First-principles data

| Crystal | Space group | Functional | Remark | Result |
|---|---|---|---|---|
| spinel Mg2VO4 | - | PBEsol | - | elastic constant C44 88.67 GPa; largest spin moment on one atom 0.807 μB; Poisson's ratio (Hill average) 0.297 |
| VNi2Ga | I4/mmm | PET-OMat-S (machine-learned potential) | doubtful: it relaxed to a cell whose proportions differ from the given one's by over 8% | elastic constant C44 100.7 GPa; Poisson's ratio (Hill average) 0.409; longitudinal speed of sound in a polycrystal 5.276 km/s; transverse speed of sound in a polycrystal 2.070 km/s; elastic Debye temperature 304.0 K |
| SrB2C2 | P4/mbm, #127 | PET-OMat-S (machine-learned potential) | - | elastic constant C44 49.99 GPa; Poisson's ratio (Hill average) 0.214; longitudinal speed of sound in a polycrystal 8.072 km/s; transverse speed of sound in a polycrystal 4.869 km/s; elastic Debye temperature 699.5 K |
| intermetallic LaPd3In2 | P6_3/mmc, #194 | PET-OMAD-S (machine-learned potential) | - | elastic constant C44 26.96 GPa; Poisson's ratio (Hill average) 0.381 |
| Ba2MgF6 (barium magnesium fluoride) | P-3m1, #164 | SevenNet-0 (machine-learned potential) | - | elastic constant C44 31.93 GPa; Poisson's ratio (Hill average) 0.304; longitudinal speed of sound in a polycrystal 4.680 km/s; transverse speed of sound in a polycrystal 2.482 km/s; elastic Debye temperature 334.7 K |
| GeBiTe3 | P-31m, #162 | MACE-MPA-0+D3(BJ) (machine-learned potential) | - | elastic constant C44 17.27 GPa; highest zone-centre vibration of the computed cell 265.8 cm⁻¹; Poisson's ratio (Hill average) 0.297 |
| lanthanum lutetium oxide | R-3, #148 | PBEsol | - | elastic constant C44 47.91 GPa; Poisson's ratio (Hill average) 0.335; longitudinal speed of sound in a polycrystal 4.973 km/s; transverse speed of sound in a polycrystal 2.480 km/s; elastic Debye temperature 334.4 K |
| In3PSb2 | P-3m1, #164 | PET-MAD-S 1.6 (machine-learned potential) | - | elastic constant C44 36.81 GPa; Poisson's ratio (Hill average) 0.323; longitudinal speed of sound in a polycrystal 3.631 km/s; transverse speed of sound in a polycrystal 1.859 km/s; elastic Debye temperature 210.5 K |
| Ni2GaSi (nickel gallium silicide) | P4/mmm, #123 | MACE-MPA-0 (machine-learned potential) | - | elastic constant C44 43.42 GPa; Poisson's ratio (Hill average) 0.401; longitudinal speed of sound in a polycrystal 5.073 km/s; transverse speed of sound in a polycrystal 2.060 km/s; elastic Debye temperature 305.2 K |
| CaScSb (calcium scandium antimonide) | I4/mmm, #139 | SevenNet-0 (machine-learned potential) | - | elastic constant C44 17.95 GPa; Poisson's ratio (Hill average) 0.336; longitudinal speed of sound in a polycrystal 4.006 km/s; transverse speed of sound in a polycrystal 1.993 km/s; elastic Debye temperature 221.3 K |
| TaNi2P2 (tantalum nickel phosphide) | P-3m1, #164 | PET-OMat-S (machine-learned potential) | - | elastic constant C44 52.81 GPa; Poisson's ratio (Hill average) 0.352; longitudinal speed of sound in a polycrystal 5.493 km/s; transverse speed of sound in a polycrystal 2.627 km/s; elastic Debye temperature 368.4 K |
| intermetallic Ni5Au4 | I4/mmm, #139 | EAM (force field) | - | elastic constant C44 56.00 GPa; highest zone-centre vibration of the computed cell 211.4 cm⁻¹; Poisson's ratio (Hill average) 0.381; longitudinal speed of sound in a polycrystal 3.558 km/s; transverse speed of sound in a polycrystal 1.559 km/s; elastic Debye temperature 218.8 K |
| intermetallic SrIrRh2Ga4 | R-3m, #166 | PET-MAD-S 1.6 (machine-learned potential) | - | elastic constant C44 47.77 GPa; Poisson's ratio (Hill average) 0.294; longitudinal speed of sound in a polycrystal 4.291 km/s; transverse speed of sound in a polycrystal 2.318 km/s; elastic Debye temperature 295.3 K |
| Nb2IrSi2 | P4/mbm | PET-OMat-S (machine-learned potential) | - | elastic constant C44 107.8 GPa; Poisson's ratio (Hill average) 0.269; longitudinal speed of sound in a polycrystal 6.062 km/s; transverse speed of sound in a polycrystal 3.406 km/s; elastic Debye temperature 452.5 K |
| intermetallic PtAuCuIn | I-4m2, #119 | PET-OMat-S (machine-learned potential) | - | elastic constant C44 33.25 GPa; Poisson's ratio (Hill average) 0.400; longitudinal speed of sound in a polycrystal 3.561 km/s; transverse speed of sound in a polycrystal 1.454 km/s; elastic Debye temperature 192.4 K |
| SrMoF6 (strontium molybdenum fluoride) | Fm-3m, #225 | PBEsol | - | elastic constant C44 5.39 GPa; largest spin moment on one atom 1.234 μB; Poisson's ratio (Hill average) 0.342 |